three-coordinated Si defect (2 × N, 1 × O neighbors) near the interface of Si(001) with Si2N2O, 3.5 Å into the amorphous Si2N2O from interface 1, total charge 0, reaction: Si-H + HF → Si-F + H2; r²SCAN (remark: one path at one site in one model; not checked against measurements); E(initial) w.r.t. isolated passivated site (q = 0) + gas-phase HF -0.10 eV; TS energy vs. isolated neutral passivated site + HF(g) 1.33 eV; total-energy change from separated reactants to separated products -1.33 eV
bare Cu(100) surface, ordered monolayer of the thiol C12H26S (R-SH → RS* + ½ H2, R = dodecyl); optB88-vdW on rev-vdW-DF2 geometries (remark: this kind of calculation missed its lab check; without the metal adatoms that real thiolates bind); packing density with the lowest energy per molecule among 3.94, 4.51 and 5.26 3.94 molecules/nm²
alpha-Al2O3 (space group R-3c), point defect C_O, charge 0, spin 1, about C2 symmetry, nucleus: O with 4 Al at 1.85 to 1.98 Å, 2.8 Å from the atom with the most spin, mean of 2 alike; r2SCAN on HSE06 geometries (remark: in a test radical the isotropic part was over 25% off the all-electron value); ¹⁷O isotropic hyperfine coupling constant -7.80 MHz; anisotropic ¹⁷O hyperfine coupling constant b (A∥ = a + 2b) -3.22 MHz
rutile GeO2 (space group P42/mnm), Y on Ge's site, charge -1; r²SCAN (remark: rough, as an atom is too loosely held to be harmonic); force constant k of the Y–O stretch (2 nearest O atoms) 10.9 eV/Å²; Y–O stretching force constant for the 3rd to 6th nearest O atoms 9.9 eV/Å²
aqueous Ga-Sb scission with HBr as the etching species (Ga(OH)2(H2O)-SbH2 cluster for GaSb), extra explicit H2O: 3, etchant: 1 mol/L, preassociated, pathway: direct, no adduct; r2SCAN-D4/SMD//B3LYP-D4 (remark: this method missed its lab check; includes the metal's uptake of water; the metal may hold too few waters); G(reactant complex) − G(separated reactants) at 25 °C -31.9 kJ/mol; G_rel of the first TS (H transfer) at 25 °C, referenced to the free reactants 43.6 kJ/mol; G_INT − ΣG(isolated reactants) at 25 °C for the intact-bond intermediate with nothing new on the metal apart from water 31.0 kJ/mol; Gibbs energy of the second transition state relative to the separated reactants (Ga-Br forms and Ga-Sb breaks, 25 °C) 39.3 kJ/mol; Gibbs free energy change from the separated reactants to the product complex at 25 °C -21.6 kJ/mol
ZnGaInO4 (space group P2/m), F_i–F_i complex, chemically ordered cations, lowest-energy relaxed structure in each charge state; DD-r2SCAN (remark: not checked against measurements); P_min (q = -2, E_F at VBM), lowest principal value of the elastic dipole tensor P_ij (P > 0 for expansion) 3.8 eV; intermediate principal value of the elastic dipole tensor (positive = expansive) for charge state -2, Fermi level at the VBM 21.6 eV; highest principal component of the elastic dipole tensor, P_max (charge state -2, Fermi level at the valence band maximum, positive for expansion of the host) 30.2 eV
gaseous SiFCl2I, name: dichlorofluoroiodosilane; CCSD(T)//ωB97X-D3(BJ) (remark: not checked against measurements); EA_adiab 1.02 eV; anion vertical detachment energy 2.63 eV
ferroelectric orthorhombic HfO2, manganese hopping between interstitial positions, path: the lowest for long-range travel along one line, charge 0; r²SCAN (remark: a change of spin could lower the barrier; a rival form or path lies close; the supercell may bias an open shell's anisotropy; not checked against measurements); slope of migration energy vs. tensile biaxial strain in the (001) plane -147 meV/%; strain coefficient of the migration energy under uniaxial tension along [100] -49 meV/%
OH-terminated amorphous SiO2 (4.1 OH nm⁻²), band of the Hf-Cl stretch of Cl bonded to Hf (mixed with the torsion of OH bonded to Si; one mode per cell) at the reacting site before the step O-H* + O-HfCl3* → (O)2HfCl2* + HCl (earlier: HfCl4 binds at O-H and loses Cl as HCl), in-plane cell area of 1.5 nm²; rev-vdW-DF2 (remark: such values missed their lab check in r2SCAN+rVV10; one small patch, and a learned potential made the glass; less sure, as it couples to atoms that were held); harmonic normal-mode frequency 383 cm^-1
CH3C(C)CHC(C)CH3 on N/Ru(0001) at an N precoverage of 3.9 atoms/nm², in-plane cell area 1.02 nm²; optB88-vdW//rev-vdW-DF2 (remark: the same calculation in rev-vdW-DF2 missed its lab check on clean surfaces; the layer rearranges into a higher form than its reference, and a lower one may exist; the search may have missed a lower arrangement of the layer); formation energy ΔE_f with respect to gaseous CH4 and H2 5.77 eV; ΔE_ads relative to the clean surface (positive = weaker adsorption) 0.98 eV
solid-phase W(C6H6)(CO)3, 2 formula units per primitive cell of the P21/m molecular crystal; rev-vdW-DF2; mean W–C bond distance 2.243 Å; shortest intermolecular oxygen–hydrogen contact distance 2.46 Å; shortest intermolecular carbon–hydrogen contact distance 2.75 Å; shortest intermolecular oxygen–carbon contact distance 3.08 Å; shortest intermolecular tungsten–carbon contact distance 4.40 Å
amorphous indium-zinc oxide (5:1 In:Zn), O atom (bonded to 4 In; 3.93 Å from the defect) at an O vacancy (charge 0; the missing O was bonded to 4 In; nearest metals In at 2.0 Å, In at 2.1 Å, In at 2.3 Å, In at 2.4 Å and In at 3.5 Å); r²SCAN (remark: such values missed their lab check; a learned potential made the glass; it may ionize in a larger cell); ¹⁷O quadrupolar coupling constant C_Q 2.78 MHz; quadrupolar asymmetry 0.36